Computed values

Calculations on rhombohedral TiNiCa3O6 [R-3c] with DFT-PBEsol yield a formation energy per atom of -2.68 eV per atom.
With DFT-PBE, we obtain for trigonal Y3C2I [P-3m1] a formation energy per atom of -0.72 eV per atom.